{"formula": "wurtzite ZnO", "sg": "P63mc", "case": "vacancy of Zn next to interstitial H, charge 0, spin 1/2, about C1 symmetry, nucleus: Zn with 4 O at 1.93 to 2.01 Å, 2.01 Å from the atom with the most spin", "xc": "HSE", "remark": "the isotropic part lacks core polarization", "⁶⁷Zn HFC tensor eigenvalue of least magnitude [MHz]": -13.8, "principal component of A(⁶⁷Zn) with the second-largest absolute value [MHz]": -20.5, "⁶⁷Zn HFC tensor eigenvalue of greatest magnitude [MHz]": -21.1}